LAK on r2SCAN geometries predicts that an O atom (bonded to 1 In, 1 Ga and 1 Zn; 2.94 Å from the defect) at an O vacancy (charge 0; the missing O was bonded to 2 Ga and 1 Zn; nearest metals Zn at 1.4 Å, Ga at 1.6 Å, Ga at 2.6 Å, Ga at 3.2 Å and Zn at 3.5 Å) in a-InGaZnO₄ model prepared by cooling at 3 K/ps (remark: such values missed their lab check; a learned potential made the glass; the sign means little, as η is near 1) has a ¹⁷O quadrupolar coupling constant C_Q of -4.33 MHz.